Calculated properties

crystal, symmetry, case, theory, remark, result
Pt3Se4Te2, P3m1, "Nb_Pt (site 2 of 3), 1 out of 12", PBE+D3(BJ), -, density of states N(E) averaged over approximately E_F ± 0.4 eV 0.348 states/eV per atom
Ga5AlP3As3, Pm, "neutral P vacancy (site 1 of 3), 24-atom cell, from the pure elements", PET-MAD-S 1.6 (machine-learned potential), -, formation enthalpy 3.56 eV
In4AlSb2As3, C2, -, PBE+SOC, doubtful: it includes the strain energy of another functional's geometry, formation energy per atom -0.23 eV per atom
SnGe2SeTe2(11-20) surface, P3m1, 6.3 Å thin film, DFT-PBE, -, calculated bandgap energy 0.62 eV
SnGeSTe(010) surface, Cm, 6.3 Å thin film, DFT-PBE, -, IP 4.66 eV
MoAlB MAB phase, Cmcm, -, DFT-r2SCAN, -, density of states N(E) averaged over approximately E_F ± 0.4 eV 0.209 states/eV per atom
Li4NH(001) surface, I41/a, 9.8 Å thin film, WC, -, IP 2.39 eV
Cs2PbGeI6, P4/m, -, DFT-PBEsol, doubtful: it includes the strain energy of another functional's geometry, "E_mix (ref. CsPbI3 and CsGeI3, both P4/mbm) 9.348 meV atom⁻¹"